TASK gives Sm2MgS4 (Fd-3m) (remark: 4f levels left out) a calculated min. direct gap minus Eg (TASK mGGA) of 0.00 eV.
TASK gives Ca4As6O19 (I23) a calculated min. direct gap minus Eg (TASK mGGA) of 0.02 eV.
TASK predicts that Ca2SnS4 (C2/m) has a calculated min. direct gap minus Eg (TASK mGGA) of 0.16 eV.